Formula, Symmetry, Case, Method, Remark, Result
adsorbed Zn monomer at a type-B step (triangular microfacet) on Ag(111), -, -, transition-state theory on PBEsol with r2SCAN+rVV10's prefactor, the same calculation in r2SCAN+rVV10 missed its lab check on barriers, hop frequency per pathway along the bottom of the step at 25 °C 7.8e+07 s⁻¹; hop frequency per pathway along the bottom of the step at 100 °C 5.9e+08 s⁻¹; hop frequency per pathway along the bottom of the step at 250 °C 6e+09 s⁻¹; hop frequency per pathway along the bottom of the step at 400 °C 2.1e+10 s⁻¹
"N-doped ZnSe (F-43m, 6.25% of Se sites substituted, 1.4×10²¹ cm⁻³)", -, "periodically repeated neutral dopants, lattice constants fixed at the undoped r2SCAN values, no SOC", LAK on r2SCAN geometries, the same calculation in HSE06 missed its lab check, "calculated host band gap change from the same number of free holes alone (jellium countercharge, no dopant atoms) 0.025 eV; shift of the absorption edge to higher energy in the dopant-free host with the same number of holes in jellium 0.437 eV; m*h,opt of the undoped host at matched carrier density with jellium compensation 0.747 m_e; bare plasma energy of the undoped host with the same number of holes in jellium 1.59 eV"
"4 Ti(CH₃)Cl₃ + Al(CH₃)₃ → TiAl + 3 TiCl₄ + 7 CH₃ (TiAl solid, all other species gaseous)", -, -, r2SCAN+rVV10//rev-vdW-DF2, "this method missed its lab check, putting depositions too far uphill", reaction energy from total electronic energies 10.81 eV; ΔG at 200 °C with each gas at 1 bar 7.30 eV; ΔG at 300 °C with each gas at 1 bar 6.68 eV; ΔG at 400 °C with each gas at 1 bar 6.07 eV
monoclinic ZrO2, P21/c, "Nb on Zr's site next to interstitial F, charge -2, spin 1, about C1 symmetry, nucleus: Nb with 7 O at 2.07 to 2.35 Å, part of the defect and with the most spin", r2SCAN on HSE06 geometries, "transition-metal guests' couplings missed their lab check; much of the isotropic part may be the PAW potential's error; the PAW potential put a test molecule's isotropic part far off; the orbital term is left out, and may be large; in a test radical the isotropic part was over 25% off the all-electron value", ⁹³Nb Fermi contact hyperfine coupling a_iso -225 MHz
diffusion of the O vacancy along the Σ5 (310)[001] symmetric tilt grain boundary in rock-salt MgO, -, q = +2, DD-PBE0, the same calculation in r2SCAN missed its lab check; no finite-size charge correction, "migration energy barrier in the [001] direction 1.58 eV; migration energy barrier in the [13̄0] direction 2.21 eV; migration barrier along the easiest direction, referenced to bulk -0.64 eV"
"trifluoroacetylacetone (enol) adsorbed on Si(111), with one H on each top Si atom", -, molecularly adsorbed at 0.87 per nm², r2SCAN+rVV10, "at best metastable, as a reacted form is lower in r2SCAN+rVV10", closest-contact distance between adsorbate C and surface H atoms not bonded to each other 2.79 angstrom
aqueous [Ti(H2PO4)(H3PO4)(OH)(H2O)3]²⁺, -, "octahedral, singlet, ligand bound by 2 phosphoryl O, protonated at phosphoryl O ×5; ligand, in any protonation state: phosphate", B3LYP-D4/C-PCM with 12 explicit outer waters, -, avg. d(Ti–O_phosphoryl) 1.909 angstrom; average Ti–O distance to the hydroxo ligands 1.744 angstrom; average Ti–OH₂ bond length 2.102 angstrom; nHB donated to outer-shell waters 10; H-bond count with outer waters (solute as acceptor) 3
pre-reactive complex for the protonolysis reaction Ta(OH)₃F₂ + H₂O → Ta(OH)₄F + HF in the gas phase, -, S = 0, PBE0-D3(BJ)//ωB97X-D3(BJ), not checked against measurements, "H(298 K) − ΣH(free reactants, 298 K) -54.8 kJ mol⁻¹"
amorphous In-Ga oxide (In:Ga = 2:1), -, "Ga atom (bonded to 4 O; to 5 O without the defect; 2.26 Å from the defect) at interstitial H (charge -1; as a hydroxyl; nearest metals Ga at 2.3 Å, In at 2.4 Å, In at 2.5 Å, In at 2.7 Å and In at 2.8 Å)", LAK on r2SCAN geometries, "such values missed their lab check; a learned potential made the glass; it may ionize in a larger cell; metals trap two of the electrons, and in HSE06 such forms are almost never as stable as charge +1", NQCC C_Q for Ga-71 9.6 MHz
low-cristobalite SiO₂(101) (single-silanol coverage: 4.9 nm⁻²), -, "band of the O-H stretch of OH bonded to Zr (the 3rd highest in wavenumber of 3 such; one mode per cell) at the reacting site before the step Zr-O-H* + Hf(NMe2)4 → Zr-O-Hf(NMe2)3* + HNMe2 (earlier: ZrCl4 binds at O-H and loses Cl as HCl, then H2O replaces the grafted group's Cl with OH, releasing HCl (three times)), slab model with a cell area of 1.6 nm²", PBEsol, not checked against measurements, surface-normal component of the infrared intensity per cell 20 km/mol
Ga₇AlAs₈, F4̄3m, "molybdenum dopant on an aluminum site (Mo_Al), ordered phase of the alloy, optimal growth conditions for incorporation, chemical potentials of -0.36 eV (Mo) and -0.99 eV (Al) relative to their elemental references", r2SCAN with HSE06 band edges, the defect may not keep this charge in a larger cell; not checked against measurements, formation energy in the +2 charge state with the Fermi level at the valence band maximum 2.04 eV; formation energy in the -2 charge state with the Fermi level at the valence band maximum 5.75 eV
β-Ga2O3, C2/m, "vanadium (V, which isn't a vacancy) on Ga's site, on the Ga site with 6 O neighbours at a mean 2.00 Å, net spin 1 μB at charge +1 and 2 μB at charge 0", HSE06, the host also self-traps holes; such energies were too low in their lab check, "Eem^vert (h⁺ capture, initial q = 0) 1.37 eV; vertical excitation energy from the VBM to the defect level, initial charge state +1 3.37 eV"